Calculated properties

[r2SCAN+rVV10//rev-vdW-DF2] RhH(CO)4(a) → Rh(CO)4(a) + H(a) on the Rh(111) surface with a preadsorbed oxygen density of 7.9 atoms/nm², 1.01 nm² cell (remark: the same calculation in rev-vdW-DF2 missed its lab check on clean surfaces' barriers; a ligand is bound by another atom than usual; the layer rearranges into a higher form than its reference, and a lower one may exist; an adsorbed state may be short-lived; it may split as it lands; the search may have missed a lower arrangement of the layer; the saddle is mainly another motion than the bond's breaking; the slab's lower magnetic state isn't used): energy barrier for the surface reaction from the adsorbed initial state = 0.20 eV